Simulation summary

compound & symmetry & theory & result \\
\hline
CaNi₄Cu & P-6m2, hexagonal & GGA-PBEsol & max. atomic moment 0.43 μ_B; magnetic polarization J 0.21 T; modulus of the electron spin polarization P(EF) 47 %; energy of the lowest non-ferromagnetic order relative to the ferromagnetic state 10 meV per magnetic atom \\
Tl3La2Cl15 & R32 & r²SCAN+rVV10 & theoretical smallest valence-to-conduction band separation at the same k-point 2.67 eV \\